DFT results

BaTa2O6 [Fm-3m] was studied in DFT (r2SCAN), where its bulk modulus K equals 216 GPa.
Within r2SCAN+rVV10, NaSr2Zn8Zr2 [R3m, rhombohedral] is found to have a bulk modulus K of 38 GPa.